First-principles data

HSE06 hybrid DFT predicts that ScNi4Au intermetallic (space group F-43m) has an energy of formation of -0.32 eV/atom.

DFT (PBEsol) predicts that Sr3Pd3Ga2Sn intermetallic (space group Amm2) has an energy of formation of -0.65 eV/atom.

DFT-LDA gives Ni2Pt2AlSi7 (nickel platinum aluminum silicide) (space group Fmm2) (remark: doubtful: it includes the strain energy of another functional's geometry) an energy of formation of -0.51 eV/atom.

BEEF-vdW predicts that Ni6CoPt intermetallic (space group P-6m2) has an energy of formation of 0.00 eV/atom.

MS-PBEl predicts that CoCu (space group R-3m) (remark: doubtful: it includes the strain energy of another functional's geometry) has an energy of formation of 0.00 eV/atom.

BEEF-vdW gives MoRuAl (space group I4mm) (remark: doubtful: it includes the strain energy of another functional's geometry) an energy of formation of -0.37 eV/atom.

DFT-LDA gives Cd5ZnS5Te (space group Cm) (remark: doubtful: it includes the strain energy of another functional's geometry) an energy of formation of -0.61 eV/atom.

r2SCAN meta-GGA gives ordered In0.4Ga0.6P0.4Sb0.6 (space group Cm) an energy of formation of -0.27 eV/atom.

r2SCAN meta-GGA gives Sc3Au2Cu intermetallic (space group P4/mmm) an energy of formation of -0.68 eV/atom.

MACE-MPA-0 (machine-learned potential) predicts that NiAuSn6 intermetallic (space group C2/m) has an energy of formation of -0.08 eV/atom.

DFT (PBEsol) predicts that Ti2GeSi3 (space group Pmm2) has an energy of formation of -0.46 eV/atom.

SG4 gives Pt8Al (space group I4/mmm) (remark: doubtful: it includes the strain energy of another functional's geometry) an energy of formation of -0.32 eV/atom.

AM05 predicts that WPdSi (tungsten palladium silicide) (space group Pnma) (remark: doubtful: it includes the strain energy of another functional's geometry) has an energy of formation of -0.29 eV/atom.

DFT (PBEsol) predicts that Mg2Rh intermetallic (space group P-62m) has an energy of formation of -0.32 eV/atom.

rev-vdW-DF2 gives In3GaSb4Se4Te8 (space group Pm) an energy of formation of -0.22 eV/atom.

HSE06 hybrid DFT gives ordered Hf1.5Zr0.5BiAs (space group P3m1) (remark: doubtful: it includes the strain energy of another functional's geometry) an energy of formation of -0.82 eV/atom.

r²SCAN+D3(BJ) gives ordered TiPtS3Te0.5Se0.5 (space group P1) an energy of formation of -0.95 eV/atom.

BEEF-vdW predicts that Pd3In2As (palladium indium arsenide) (space group Cmc21) (remark: doubtful: it includes the strain energy of another functional's geometry) has an energy of formation of -0.36 eV/atom.

r²SCAN+rVV10 gives Sc2S3 (scandium sulfide) (space group R-3c) an energy of formation of -2.26 eV/atom. Measurements on Sc2S3 (Fddd) find a formation enthalpy of -2.4284 eV/atom (298 K).

r2SCAN meta-GGA gives CuAgSi4P6 (space group Cm) an energy of formation of -0.20 eV/atom.

r2SCAN meta-GGA predicts that Ir2InO6 (space group P-31m) (remark: doubtful: the cell's symmetry or starting geometry may have kept it from a lower structure) has an energy of formation of -1.04 eV/atom.

r2SCAN meta-GGA predicts that ordered ZrTa0.5Nb0.5Ni2Ge4 (space group I4mm) has an energy of formation of -0.45 eV/atom.

r2SCAN meta-GGA predicts that Al7P4Sb2As (space group P1) has an energy of formation of -0.55 eV/atom.

OFR2 gives Zn4PS2Cl (space group I4/mmm) (remark: doubtful: it includes the strain energy of another functional's geometry) an energy of formation of -0.48 eV/atom.